{"compound": "hexafluorobutadiene adsorbed on α-cristobalite SiO2(101) with 2.4 OSiMe3 and 2.4 OH per nm²", "system": "coverage 0.61 per nm², reacted: C5H3F6 (with CH3 from the surface, on Si)", "method": "r²SCAN+rVV10", "remark": "not checked against measurements; one of several forms of this termination; other products may be lower", "reactive adsorption energy from the gas (negative if exothermic) [eV]": -1.52}
{"compound": "XeF2 on the hydroxylated (-111) facet of monoclinic-phase ZrO2 bearing 4.5 bridging OH nm⁻²", "system": "coverage 0.75 per nm², reacted: split into Xe (unbound) and 2 × F (on Zr), 2 Xe-F bonds opened", "method": "rev-vdW-DF2//r²SCAN+rVV10", "remark": "not checked against measurements; other products may be lower", "reactive adsorption energy from the gas (negative if exothermic) [eV]": -2.83}
{"compound": "SiMe3F adsorbed on bare Si(100), with buckled dimers (p(2×2))", "system": "coverage 0.85 per nm², reacted: split into SiC3H9 (on Si) and F (on Si), 1 Si-F bond opened", "method": "ωB97M-V//r²SCAN+rVV10", "remark": "the same calculation in r2SCAN+rVV10 missed its lab check; other products may be lower", "reactive adsorption energy from the gas (negative if exothermic) [eV]": -2.19}
{"compound": "AlMe2(OiPr) adsorbed on bare Ru(0001)", "system": "coverage 0.99 per nm², reacted: split into AlC4H10O (on Ru) and CH3 (on Ru), 1 Al-C bond opened", "method": "r²SCAN+rVV10", "remark": "this method missed its lab check; counts from the monomer, though the vapour can be largely dimers; other products may be lower", "reactive adsorption energy from the gas (negative if exothermic) [eV]": -3.15}
{"compound": "AlMe2Cl adsorbed on Mo(110), with half a layer of O in threefold hollows (2×1)", "system": "coverage 0.89 per nm², reacted: split into AlCH3Cl (on Mo and O) and CH3 (on Mo), 1 Al-C bond opened", "method": "r²SCAN+rVV10", "remark": "not checked against measurements; counts from the monomer, though the vapour can be largely dimers; other products may be lower", "reactive adsorption energy from the gas (negative if exothermic) [eV]": -2.75}
{"compound": "H2O on unpassivated amorphous HfO2", "system": "coverage 0.84 per nm², reacted: split into OH (on Hf) and H (on O), 1 O-H bond opened", "method": "RPBE-D3//r²SCAN+rVV10", "remark": "not checked against measurements; one small patch, and a learned potential made the glass; other products may be lower", "reactive adsorption energy from the gas (negative if exothermic) [eV]": -1.48}
{"compound": "SiMe3(NMe2) adsorbed on bare α-MoO3(010)", "system": "coverage 0.77 per nm², reacted: split into SiC4H12N (on O) and CH3O (with O from the surface, unbound), 1 Si-C bond opened", "method": "RPBE-D3//r²SCAN+rVV10", "remark": "not checked against measurements; other products may be lower", "reactive adsorption energy from the gas (negative if exothermic) [eV]": -0.52}
{"compound": "MoCl5 adsorbed on bare α-Al2O3(0001)", "system": "coverage 0.73 per nm², reacted: split into MoCl4 (on Al and O) and Cl (on Al), 1 Mo-Cl bond opened", "method": "HSE06-D3//r²SCAN+rVV10", "remark": "not checked against measurements; other products may be lower", "reactive adsorption energy from the gas (negative if exothermic) [eV]": -3.30}